Computed values

When EuLuPd2 in P4/mmm, no. 123 is calculated with r2SCAN meta-GGA, the formation energy is -0.8 eV/atom.
When Ag2RhIn in P4/mmm, no. 123 is calculated with r2SCAN meta-GGA, the volume per atom is 17 Å^3/atom.
We ran r2SCAN+rVV10 on CsRb2SrBr5 in Immm, no. 71 and found that its formation energy is -2.1 eV/atom.
When Ba4Cu3TiO9 in Pm-3n, no. 223 is calculated with r2SCAN meta-GGA, the minimum Cu–O interatomic distance is 1.94 angstrom, the minimum Ti–O interatomic distance is 2.00 angstrom and the minimum Ba–O interatomic distance is 2.78 angstrom.
When Mg4Pd2Zn3 in P-3m1, no. 164 is calculated with r2SCAN meta-GGA, the reflectance (λ = 450 nm) is 74 %, the reflectance (λ = 550 nm) is 69 %, the reflectance (λ = 633 nm) is 62 % and the reflectance (λ = 650 nm) is 60 %.
We ran r2SCAN meta-GGA on TbMnSi in P4/nmm, no. 129 and found that its color coordinate L* is 75, its CIELAB a* is 1, its b* is 4 and its chroma (C*ab) is 4.
We ran r2SCAN meta-GGA on VNi6Pt2 in C2/m and found that its V-3d N(EF) per eV per V atom is 0.97, its Ni-3d N(EF) per eV per Ni atom is 0.93 and its Pt-5d N(EF) per eV per Pt atom is 0.38.
When NaBi3O2(AsO4)2 in P1, no. 1 is calculated with r2SCAN meta-GGA, the 4p orbital population per As atom (occupied states) is 1.2, the barycentre of the filled part of the As 4p band referenced to the valence band edge Ev is -4.83 eV, the 2p orbital population per O atom (occupied states) is 5.0 and the barycentre of the filled part of the O 2p band referenced to the valence band edge Ev is -2.56 eV.